At the r²SCAN+rVV10 level, the reaction Al* + 3 Hacnac(g) → Al vacancy holding 3 H + Al(acnac)3(g) (acnac = 4-iminopent-2-en-2-olate) at a top Al atom (originally bonded to 3 O) on Al₂O₃(0001) (α phase, bare surface) (1.37 nm² surface cell) (remark: this method missed its lab check on which materials etch) shows a ΔE_overall per atom removed of -2.44 eV.